{"formula": "Co2AgPd", "sg": "P2/m", "case": "-0.5% uniaxial strain along [001]", "xc": "EAM (force field)", "volume [Å³ per atom]": 13.7}
{"formula": "Li2TaNbO6", "sg": "C2", "xc": "PBE", "remark": "without LO-TO splitting", "top optical phonon [cm⁻¹]": 748}
{"formula": "platinum monogermanide", "sg": "No. 194", "xc": "PBEsol", "density of states within about 0.2 eV of the Fermi level [states/eV per atom]": 0.430, "mean Fermi velocity [10⁵ m/s]": 8.305}
{"formula": "Co2Ni2Cu4Al7", "sg": "No. 156", "xc": "PBE", "energy of formation [eV per atom]": -0.14}
{"formula": "Hg4SeTe3", "sg": "P3m1", "xc": "r2SCAN", "computed band gap [eV]": 0.00}
{"formula": "Se3Cl2", "sg": "No. 14", "case": "uniaxial [100] strain of +2.4%, laterally clamped", "xc": "LDA", "remark": "doubtful", "hole mass (harmonic mean over directions) [m_e]": 1.595}
{"formula": "cubic BaSnO3", "sg": "Pm-3m", "xc": "HSE06@PBE", "computed band gap [eV]": 2.54, "measured": "band gap 3.1 eV (perovskite)"}
{"formula": "TaSi4C3Ge2", "sg": "No. 160", "xc": "rev-vdW-DF2", "density of states within about 0.2 eV of the Fermi level [states/eV per atom]": 0.377}